First-principles data

| compound | case | functional | remark | segregation energy relative to an interstitial site in bulk CoSi<sub>2</sub> (negative = favourable) [eV] |
|---|---|---|---|---|
| interstitial O at the Si-terminated CoSi<sub>2</sub>(111)–N-terminated WC-type TaN(0001) coincidence boundary | most favourable interstitial site, a single solute atom per 0.86 nm², 7:12 in-plane cell ratio, misoriented by 10.9°, TaN strained -2.2%/-2.2% | r2SCAN | not checked against measurements; an idealized interface, with no sites tried inside the TaN; a lower structure may exist; the clean interface may be only metastable | -1.36 |